First-principles data

K2CdTe2 [Ibam]
functional: hybrid DFT (HSE06)
calculated minimum direct band gap: 2.74 eV
calculated band gap in the presence of spin-orbit coupling: 2.47 eV

Cu6TaNbTe8 [P-4m2], (110) surface
functional: r2SCAN+rVV10
E_vac − E_VBM: 4.55 eV

Fe3Co5 [Cmmm]
functional: r2SCAN with the RPA's correction
RPA-corrected mean E_vac for a set of vacancies: 1.42 eV

ScNi3Si2 [C2/m], (11-3) surface
functional: the study of adsorption in HSE06+D4 (starting from r2SCAN's structures)
energy of adsorption of hydrogen from D4-corrected HSE06: -0.87 eV
HSE06-D4 adsorption energy of CH3: -0.10 eV
HSE06+D4 adsorption energy difference ΔE_H* − ΔE_CH3*: -0.77 eV

Ga2Hf5N3 [R-3m], (01-15) surface
functional: DFT (r2SCAN)
surface energy γ: 1.74 J/m^2

orthorhombic Ir2Co [Immm]
functional: DFT (r2SCAN)
mass per unit volume: 18.64 g/cm^3
energy above the lowest-energy combination of other phases: 47 meV/atom
E_coh per atom: 6.28 eV per atom
electronic density of states at the Fermi level N(EF): 1.11 per eV per atom

Heusler InAu2Pr(110) surface
functional: DFT (r2SCAN)
surface energy γ: 0.95 J/m^2

cubic Au3Ho3Sb4 [I-43d]
functional: DFT (r2SCAN)
mass per unit volume: 10.90 g/cm^3
energy above the lowest-energy combination of other phases: -43 meV/atom

rhombohedral Pb4GeTe5 [R-3m]
functional: DFT (r2SCAN)
energy separation to the next band at the valence band maximum: 0.28 eV

triclinic FeBi16Ge16Te47 [P1]
functional: r2SCAN+rVV10
remark: the magnetic order is undecided
site magnetic moment (max.): 3.34 μ_B
μ0M: 0.02 T
energetic preference for ferromagnetism over the lowest-lying alternative ordering: -1 meV per magnetic atom

Rh5Pt [Cmmm]
functional: DFT (r2SCAN)
rigidity modulus: 148 GPa
E-modulus: 377 GPa

triclinic Al2Si4O12 [P-1]
functional: r2SCAN+rVV10
rigidity modulus: 40 GPa
E-modulus: 98 GPa

orthorhombic NbBi3O7(001) surface [C2221]
functional: DFT (r2SCAN)
surface energy γ: 0.52 J/m^2

Mn5Fe5Si6 [Amm2], (100) surface
functional: DFT (r2SCAN)
energy of oxygen adsorption with the regularized-restored SCAN (r²SCAN) functional: -0.775 eV

monoclinic Ta3O6N [Cm], Tc on the Ta site
functional: r2SCAN, against HSE06's band edges
donor CTL below the CB minimum: 1.75 eV
acceptor ionisation energy (EA − EV): 1.73 eV

Hf3ZrC4 [Pm-3m], (100) surface, slab: large
functional: DFT (r2SCAN)
energy of oxygen adsorption with the regularized-restored SCAN (r²SCAN) functional: -0.17 eV